Computed values

With PBEsol on HSE06 geometries, we obtain for a nickel-for-aluminum substitution in aluminum nitride (charge +1, spin 1, about C3v symmetry, nucleus: Al with 4 N at 1.87 to 1.94 Å, 3.13 Å from the atom with the most spin, mean of 3 alike) (remark: may be spin-contaminated; the isotropic part lacks core polarization) a ²⁷Al isotropic hyperfine coupling constant of 3.27 MHz and a ²⁷Al dipolar hyperfine coupling b (A∥ = a_iso + 2b) of 0.65 MHz.
With r2SCAN on HSE06 geometries, we obtain for a nitrogen-for-oxygen substitution complexed with an aluminum vacancy in theta-aluminum oxide (charge -2, spin 1, on the Al site with 4 O at a mean 1.77 Å and the O site with 3 Al at a mean 1.83 Å, about Cs symmetry, nucleus: Al with 5 O at 1.84 to 2.09 Å and 1 N at 1.93 Å, 1.93 Å from the atom with the most spin, mean of 2 alike) (remark: the isotropic part lacks core polarization) a ²⁷Al isotropic hyperfine coupling constant of -13.4 MHz and a ²⁷Al dipolar hyperfine coupling b (A∥ = a_iso + 2b) of 2.38 MHz.